Within PBEsol, Te<sub>i</sub>[0] in Mg<sub>2</sub>CdHg<sub>4</sub>Te<sub>7</sub> [Cm] (42-atom supercell, elemental reference states) is found to have a formation enthalpy of 1.18 eV.
Vac<sub>Pt</sub>[0] in CaPt<sub>2</sub>O<sub>4</sub> [P4<sub>2</sub>/mmc] (28-atom supercell, elemental reference states) was studied in HSE06 (remark: doubtful: it includes the strain energy of another functional's geometry), where its formation enthalpy equals 4.21 eV.